Calculations on Cu3In7 (Im-3m) with LDA yield a density of states within about 0.4 eV of the Fermi level of 0.400 states/eV per atom.